Computed values

Within r2SCAN+D4, Si3Br7 [No. 148] is found to have a volume per atom of 30.8 Å³/atom.
Nb3O6N [Imm2] was studied in DFT (r2SCAN), where its volume per atom equals 13.6 Å³/atom.